Calculated properties

crystal & space group & theory & result \\
\hline
Cu2NpRuO8 & Cmmm & r²SCAN & mean atomic volume 11.0 A^3/atom \\
Na2DyTmS4 & P2/m & r2SCAN shifted to the HSE06 gap & index of refraction at 589 nm for light polarized perpendicular to the ab-plane 2.22; refractive index nb at 589 nm 2.36; refractive index at 589 nm for light polarized along a 2.36 \\
K2NpSnBr8 & P2/m & r2SCAN+U & tin 5s band centre (filled states only, valence band top at zero) -5.02 eV; Sn 5p orbital occupancy per atom 1.4; Br 4p orbital occupancy per atom 5.4; bromine 4p band centre (filled states only, valence band top at zero) -2.19 eV \\
CuMgP2O7 & P2_1/c & r2SCAN shifted to the HSE06 gap & static refractive index n(0) 1.67; high-frequency dielectric constant 2.78; n(589 nm) 1.69; zero-frequency electronic birefringence Δn(0) 0.100; optical birefringence at 589 nm 0.116; Vd 45 \\
HfCo4Ir & F-43m & r²SCAN & plasma frequency 3.19 eV; Fermi velocity vF (rms) 2.77 ×10⁵ m/s; ρ0 × λ 16.3 ×10⁻¹⁶ Ω m²; spin polarisation of the current 64 % \\
Sr2AsH & P2_1/c & r2SCAN+rVV10 & n-type DOS effective mass 1.8 m_e; electron effective density of states (Nc) at 300 K 6.2e+19 cm^-3; energy offset of the second conduction band from the first 0.00 eV; mh 0.80 m_e; hole density-of-states effective mass 1.1 m_e; NV (300 K) 2.9e+19 cm^-3 \\
Hf6NiGa2 & P-62m & r²SCAN & modulus of rigidity (G) 72.8 GPa; Young's modulus 184 GPa; negative ratio of transverse to axial strain 0.26; ρ 12.2 g/cm^3; bulk modulus 129 GPa; universal elastic anisotropy index 0.07 \\
Ac2PbAt2 & R-3m & HSE & calculated band gap Eg 0.72 eV \\
TlYGeS4 & P21/m & HSE & calculated band gap Eg 2.87 eV \\
Na3MgHP2O8 & P-1 & r²SCAN & mean Bader atomic volume of sodium 8.3 Å3; mean Bader atomic volume of magnesium 4.7 Å3; mean Bader atomic volume of hydrogen 1.1 Å3; mean Bader atomic volume of phosphorus 2.8 Å3; mean Bader atomic volume of oxygen 15.7 Å3 \\
Mg2NiCuGa4 & Amm2 & r²SCAN & modulus of rigidity (G) 48.7 GPa; Young's modulus 124 GPa; negative ratio of transverse to axial strain 0.27; ρ 6.01 g/cm^3; bulk modulus 91.0 GPa; universal elastic anisotropy index 0.23 \\
La3AgFe4O12 & Pm & r2SCAN+U & density of states at the Fermi level 0.35 per eV per atom \\
Ba2Pd5Ga4 & Fmmm & r²SCAN & partial DOS of Ba 5d states at EF per eV and Ba atom 0.43; partial DOS of Pd 4d states at EF per eV and Pd atom 0.32; partial DOS of Ga 4s states at EF per eV and Ga atom 0.068; partial DOS of Ga 4p states at EF per eV and Ga atom 0.60 \\
ZnHf(SO4)3 & R3c & r²SCAN & energy offset between the first and second valence bands 0.00 eV \\
LaPdAuSn2 & P2_1/m & r²SCAN & free-carrier plasma energy without interband screening 4.92 eV; minimum principal-axis bare plasma energy ħω_p,min 4.02 eV; lowest-energy plasmon 11.78 eV; −ε′/ε″ (633 nm) 0.13; percentage of solar radiation absorbed by an opaque slab 42 %; visible light transmission (VLT) through a 10 nm film 31 % \\
MnZnB & Cmcm & r²SCAN & largest local spin moment inside an integration sphere 2.89 Bohr magnetons \\
Y2AgSn3 & Fmmm & r²SCAN & ε″ (interband, 3 eV) 15; ε″ (interband, 5 eV) 6.9 \\
C24H28B2N16O2Sr & P-1 & r2SCAN+rVV10 & stiffness matrix element C44 7.6 GPa; stiffness matrix element C55 7.1 GPa; stiffness matrix element C66 8.5 GPa; stiffness matrix element C14 -3.5 GPa; stiffness matrix element C15 0.3 GPa; stiffness matrix element C16 3.3 GPa \\
ZnPd3O6 & Cmmm & HSE & calculated Eg^dir 1.12 eV; calculated band gap including spin-orbit coupling 1.08 eV \\
Y3Ru & Pnma & r²SCAN & ε″ (interband, 0.5 eV) 67; ε″ (interband, 0.75 eV) 46; ε″ (interband, 1 eV) 35; ε″ (interband, 1.25 eV) 23; ε″ (interband, 1.5 eV) 21; ε″ (interband, 2 eV) 20 \\
Np2Pu3NbN6 & C2/m & r²SCAN & magnetic moment 0.00 μB/atom \\
C8H4F4N2O4 & C2/c & r2SCAN+rVV10 & m*h,∥c 2.7 m_e; hole effective mass along the b axis 49 m_e \\
ZnIn2TiO6 & R3 & r2SCAN shifted to the HSE06 gap & threshold energy for direct absorption of 1 per micrometer 4.21 eV; calculated blueshift of the absorption onset from the bandgap 0.21 eV; threshold energy for direct absorption of 10 per micrometer 4.72 eV; optical absorption coefficient for vertical transitions at a wavelength of 589 nm 0.00 per μm; η_max of an ideal 0.5 μm thick solar cell (direct transitions only) 0.0 % \\
Ca2ScSbO6 & P21/m & r²SCAN & incompressibility 159 GPa \\
scheelite GdVO4 & - & r²SCAN & stiffness matrix element C11 243 GPa; stiffness matrix element C12 125 GPa; stiffness matrix element C13 104 GPa; stiffness matrix element C33 215 GPa; stiffness matrix element C44 59.6 GPa; stiffness matrix element C66 75.7 GPa \\
Na5H29I2O24 & P-1 & r2SCAN+rVV10 shifted to the HSE06 gap & n (λ = 589 nm, E at 41° to b) 1.54; refractive index n at 50° from [100] (λ = 589 nm) 1.55; refractive index at 589 nm at 19° to the c axis 1.58 \\
TiNiP2 & P4/nmm & r²SCAN & free-carrier plasma energy without interband screening 3.33 eV; minimum principal-axis bare plasma energy ħω_p,min 2.20 eV; lowest-energy plasmon 20.47 eV; percentage of solar radiation absorbed by an opaque slab 40 %; visible light transmission (VLT) through a 10 nm film 16 %; bandwidth of hyperbolic dispersion 0.00 eV \\
La2Mg4PdAu & Amm2 & r²SCAN & absorption cross section per unit volume of a small sphere in water from 400 to 700 nm 21 μm²/μm³; absorption cross section per unit volume of a small sphere in water from 700 to 1350 nm 5.0 μm²/μm³ \\
Ba2CuAsP & Pmmn & r2SCAN+rVV10 & absorption cross section per unit volume of a small sphere in water from 400 to 700 nm 16 μm²/μm³; absorption cross section per unit volume of a small sphere in water from 700 to 1350 nm 7.5 μm²/μm³ \\
ZrTa2Nb3 & P4/mmm & r²SCAN & absorption cross section per unit volume of a small sphere in water from 400 to 700 nm 17 μm²/μm³; absorption cross section per unit volume of a small sphere in water from 700 to 1350 nm 3.7 μm²/μm³ \\
In3Se & R-3m & r2SCAN+rVV10 & modulus of rigidity (G) 19.9 GPa; Young's modulus 51.7 GPa; negative ratio of transverse to axial strain 0.30; ρ 6.73 g/cm^3; bulk modulus 42.5 GPa; universal elastic anisotropy index 2.4 \\
CaFeCoSi2 & I-4m2 & r²SCAN & partial DOS of Ca 3d states at EF per eV and Ca atom 0.24; partial DOS of Fe 3d states at EF per eV and Fe atom 1.09; partial DOS of Co 3d states at EF per eV and Co atom 0.55; partial DOS of Si 3p states at EF per eV and Si atom 0.17 \\